{"compound": "amorphous InGaO_x (In/Ga = 1/2)", "system": "O atom (bonded to 1 In and 2 Ga; 2.67 Å from the defect) at an O vacancy (charge 0; the missing O was bonded to 3 Ga; nearest metals Ga at 1.4 Å, Ga at 1.6 Å, Ga at 2.3 Å, In at 3.2 Å and In at 3.7 Å)", "method": "HSE06 on r2SCAN geometries", "remark": "such values missed their lab check; a learned potential made the glass; includes a lasting rearrangement of the glass", "oxygen-17 quadrupolar coupling C_Q [MHz]": 5.46}
{"compound": "amorphous InZnO_x (In/Zn = 1/2)", "system": "O atom (bonded to 3 In and 1 Zn; 2.93 Å from the defect) at interstitial H (charge +1; as a hydroxyl; nearest metals Zn at 2.3 Å, Zn at 2.4 Å, In at 2.5 Å, Zn at 2.5 Å and Zn at 2.6 Å)", "method": "r2SCAN meta-GGA", "remark": "such values missed their lab check; a learned potential made the glass; the sign means little, as η is near 1", "oxygen-17 quadrupolar coupling C_Q [MHz]": 2.26, "asymmetry parameter η of the electric field gradient tensor": 0.90}
{"compound": "amorphous In-Ga oxide (In:Ga = 1:5)", "system": "O atom (of a hydroxyl; neighbours Ga at 2.02 Å (which has 5 O), In at 2.11 Å (5 O); H at 0.979 Å; 0.98 Å from the defect) at interstitial H (charge -1; as a hydroxyl; nearest metals Ga at 2.4 Å, Ga at 2.5 Å, In at 2.6 Å, Ga at 3.0 Å and Ga at 3.1 Å)", "method": "LAK on r2SCAN geometries", "remark": "such values missed their lab check; a learned potential made the glass; metals trap two of the electrons, and in HSE06 such forms are almost never as stable as charge +1", "oxygen-17 quadrupolar coupling C_Q [MHz]": 6.43, "asymmetry parameter η of the electric field gradient tensor": 0.70}
{"compound": "amorphous GaZnO_x (Ga/Zn = 1/2)", "system": "O atom (of a hydroxyl; neighbours Zn at 1.91 Å (which has 4 O), Zn at 2.03 Å (4 O), Zn at 2.19 Å (5 O); H at 1.027 Å; 1.03 Å from the defect) at interstitial H (charge -1; as a hydroxyl; nearest metals Zn at 2.2 Å, Zn at 2.4 Å, Zn at 2.5 Å, Zn at 2.6 Å and Zn at 2.7 Å)", "method": "LAK on r2SCAN geometries", "remark": "such values missed their lab check; a learned potential made the glass; metals trap two of the electrons, and in HSE06 such forms are almost never as stable as charge +1; includes a lasting rearrangement of the glass", "oxygen-17 quadrupolar coupling C_Q [MHz]": 3.98, "asymmetry parameter η of the electric field gradient tensor": 0.49}
{"compound": "amorphous InZnO_x (In/Zn = 1/5)", "system": "O atom (bonded to 1 In and 3 Zn; 2.69 Å from the defect) at an O vacancy (charge 0; the missing O was bonded to 1 In and 3 Zn; nearest metals Zn at 1.6 Å, Zn at 2.1 Å, Zn at 2.3 Å, In at 2.6 Å and Zn at 3.3 Å)", "method": "LAK on r2SCAN geometries", "remark": "such values missed their lab check; a learned potential made the glass", "oxygen-17 quadrupolar coupling C_Q [MHz]": 3.00}
{"compound": "amorphous oxide with a metal composition of In:Ga:Zn = 1:2:1", "system": "O atom (bonded to 2 In and 2 Ga; 3.96 Å from the defect) at interstitial H (charge +1; as a hydroxyl; nearest metals Ga at 2.4 Å, Zn at 2.6 Å, Ga at 2.7 Å, Ga at 3.3 Å and In at 3.4 Å)", "method": "r2SCAN meta-GGA", "remark": "such values missed their lab check; a learned potential made the glass", "oxygen-17 quadrupolar coupling C_Q [MHz]": 2.87, "asymmetry parameter η of the electric field gradient tensor": 0.47}
{"compound": "amorphous oxide with a metal composition of In:Ga:Zn = 3:1:2", "system": "O atom (bonded to 3 In and 1 Zn; 3.53 Å from the defect) at interstitial H (charge -1; as a hydroxyl; nearest metals Ga at 2.3 Å, In at 2.6 Å, In at 2.8 Å, In at 2.8 Å and Ga at 3.0 Å)", "method": "r2SCAN meta-GGA", "remark": "such values missed their lab check; a learned potential made the glass; it may ionize in a larger cell; metals trap two of the electrons, and in HSE06 such forms are almost never as stable as charge +1", "oxygen-17 quadrupolar coupling C_Q [MHz]": -1.46, "asymmetry parameter η of the electric field gradient tensor": 0.50}
{"compound": "amorphous In-Ga-Zn oxide (In:Ga:Zn = 1:3:6)", "system": "O atom (bonded to 1 In, 1 Ga and 1 Zn; 3.85 Å from the defect) at interstitial H (charge -1; as a hydroxyl; nearest metals Zn at 2.4 Å, Ga at 2.4 Å, Ga at 2.6 Å, Ga at 2.8 Å and Zn at 3.1 Å)", "method": "r2SCAN meta-GGA", "remark": "such values missed their lab check; a learned potential made the glass; metals trap two of the electrons, and in HSE06 such forms are almost never as stable as charge +1", "oxygen-17 quadrupolar coupling C_Q [MHz]": 4.62, "asymmetry parameter η of the electric field gradient tensor": 0.87}